{"formula": "Co4RhTa", "sg": "F-43m, no. 216", "case": "scandium-on-tantalum substitution (ScTa), site fraction 1/4", "xc": "optB86b-vdW", "remark": "doubtful: it includes the strain energy of another functional's geometry", "ΔE_sub [eV]": -0.20}
{"formula": "VTiC", "sg": "I-4m2, no. 119", "xc": "r²SCAN", "D(E) averaged from about 0.2 eV below to about 0.2 eV above EF [states/eV per atom]": 0.537}
{"formula": "Bi2CuKS4", "sg": "P2_1, no. 4", "xc": "HSE", "calculated largest energy gap near the Fermi level [eV]": 1.585, "calculated energy of the lowest unoccupied state relative to the highest occupied state [eV]": 1.585}
{"formula": "ordered In0.6Ga0.2Al0.2As0.6Sb0.4", "sg": "Cm, no. 8", "xc": "GGA-PBEsol", "ΔH_mix relative to Ga4AlAs3Sb2 (R3m) and In4AlAs3Sb2 (R3m) [meV per atom]": 6.930}
{"formula": "2H-TaS2", "case": "germanium-on-sulfur substitution (GeS), site fraction 1/16", "xc": "rVV10", "a-axis lattice constant [Å]": 3.343, "unit cell dimension c [Å]": 11.99, "avg. dopant–NN distance (3 neighbors) [Å]": 2.799, "relative change in mean atomic volume [%]": -2.321}
{"formula": "Ti3B3N", "sg": "Cmcm, no. 63", "xc": "GGA-PBEsol", "volume per atom [Å³/atom]": 9.2}
{"formula": "NiPt2Cr", "sg": "I-4m2, no. 119", "case": "silver-on-nickel substitution (AgNi), site fraction 1/8", "xc": "GGA-PBEsol", "D(E) averaged from about 0.4 eV below to about 0.4 eV above EF [states/eV per atom]": 1.167, "total magnetic moment per cell [μB]": 0.000, "largest atomic spin magnetic moment [μB]": 2.368}
{"formula": "Nb2HfN", "sg": "P4/nmm, no. 129", "xc": "PET-MAD-S 1.6 (machine-learned potential)", "ΔEf [eV per atom]": -0.93}